DFT results

orthorhombic LuCuO₃ (Pbcm), +2.25% shear strain between [010] and [001] by DFT-PBEsol -> onset of strong absorption (10 per μm) 1.271 eV, reflectance at 589 nm 33.06 %, refractive index at 589 nm 2.289, extinction coefficient at 589 nm 1.691, refractive index at 193 nm 2.147, extinction coefficient at 193 nm 0.682
orthorhombic Ga₂AlN₂P (Imm2), +0.5% biaxial strain in the (010) plane by B1WC -> onset of strong absorption (10 per μm) 3.829 eV, reflectance at 589 nm 20.55 %, refractive index at 589 nm 2.659, extinction coefficient at 589 nm 0.021, refractive index at 193 nm 2.887, extinction coefficient at 193 nm 1.877
orthorhombic Y₂Ga₄AlBN₈ (Amm2) by DFT-r2SCAN -> onset of strong absorption (10 per μm) 3.239 eV, reflectance at 589 nm 21.34 %, refractive index at 589 nm 2.717, extinction coefficient at 589 nm 0.003, refractive index at 193 nm 2.533, extinction coefficient at 193 nm 1.655
triclinic ordered Li₂Sn₀.₅Si₀.₅S₃ (P1), +3% uniaxial strain along [100] by DFT-r2SCAN -> onset of strong absorption (10 per μm) 3.110 eV, reflectance at 589 nm 15.87 %, refractive index at 589 nm 2.324, extinction coefficient at 589 nm 0.000, refractive index at 193 nm 2.395, extinction coefficient at 193 nm 1.198